missing O atom near the interface of amorphous HfO$_{2}$ with amorphous SiO$_{2}$, 0.3 Å from interface 1 in a-HfO$_{2}$, coordinated by 1 Hf and 1 Si; r2SCAN (remark: one site in one model; a metastable level in HSE06; a lower structure may be missing; the same calculation in HSE06 missed its lab check); transition level above valence band of amorphous HfO2 (+2/+1) 3.11 eV
an O vacancy near the interface of amorphous HfO2 on amorphous Al2O3, 0.5 Å into the amorphous HfO2 from interface 2, at a site bonded to 1 Al + 3 Hf; HSE06 (remark: one site in one model; not converged with the cell's size; this method missed its lab check); transition level above valence band of amorphous HfO2 (0/-2) 4.34 eV; transition level below conduction band of amorphous HfO2 (0/-2) 1.22 eV; transition level above valence band of amorphous Al2O3 (0/-2) 4.09 eV; transition level below conduction band of amorphous Al2O3 (0/-2) 1.35 eV